DFT (r2SCAN) gives ordered Sn0.5Ge0.5S0.25Se0.75 (I4/mmm) (at 1 GPa) a lattice constant a of 5.741 Å, a lattice constant c of 11.53 Å, a density of 5.696 g/cm³, a mean distance to the nearest neighbour of 2.846 Å, a shortest distance from S to its first shell of neighbours of 2.805 Å and a longest distance from S to its first shell of neighbours of 2.870 Å.